Simulation summary

Crystal, Symmetry, Case, Theory, Remark, Lithium interstitial migration energy along the most favorable pathway [eV]
Mn7O8, "Fm-3m, no. 225", "ion: Li, by: interstitial, directions: 1", "r2SCAN+U (on a learned potential's structures, which DFT didn't relax again where its forces were small, with any size correction from that potential's own relaxations)", here with no correction for the supercell's size, 3.13